First-principles data

* ScAg2Al (space group Fm-3m), V_{Al}⁰ center, relative to the pure elements, supercell of 32 atoms: DFT-PBEsol formation energy 2.41 eV
* 2H-SnS2 (space group P-3m1), sheet, 4 layers: r²SCAN+D3(BJ) theoretical smallest direct gap 2.021 eV [observed: bulk SnS2 (CdI2 type (C6), P-3m1): smallest direct gap 2.88 eV (direct transition, optical absorption)]
* TiNbCoRu (space group Imma): DFT-PBEsol enthalpy of formation -0.33 eV per atom
* InGaPAs (space group R3m), Al_{Ga} center, 1 out of 7: PBE0 theoretical max. energy gap near E_F 1.739 eV, theoretical HOMO-LUMO energy gap ΔE_HL 1.739 eV
* silver(I) sulfide (space group Cmcm), As_{S} center, doped with 25% arsenic and biaxially strained by -1% in the (001) plane: DFT-PBEsol mean dopant–neighbour distance over the 5 closest atoms 2.671 Å, ΔV/V (per-atom volumes) 7.192 %
* Li3AgCl3Br (space group I4mm), (100)-oriented surface, thickness t = 7.8 Å: DFT-PBE electron affinity χ 3.17 eV
* ferrous selenide, (10-10)-oriented film, t ≈ 10 Å, outermost Se atoms replaced with Te: DFT (LDA) density of states within about 0.2 eV of the Fermi energy 1.223 states/eV per atom, spin polarisation near the Fermi level -43.32 %, largest on-site spin moment 2.035 Bohr magnetons
* TaNbWP3 (space group P3m1), neutral P-on-W antisite, 24-atom cell: DFT-PBEsol density of states within about 0.4 eV of the Fermi energy 0.322 states/eV per atom
* GeSiP2 (space group Cm), (010) surface, 5.2 Å film: DFT (LDA) (remark: doubtful: it includes the strain energy of another functional's geometry) specific surface energy 1.17 J/m²
* WS2 (space group P63/mmc), neutral W vacancy, 24-atom cell: PBE+D3(BJ) mean radial shift ⟨Δr⟩ of the defect's first neighbours (negative if inward) -0.001 Å, maximum atomic displacement in the host lattice 0.077 Å
* HfZrS2Te2 (space group Pm), 2D form, 1 monolayer: PBE+D3(BJ) enthalpy of formation -1.16 eV per atom
* Bi2SbTe3 (space group P3m1): PBE+D3(BJ) length of lattice vector a 4.383 Å, lattice constant c 23.67 Å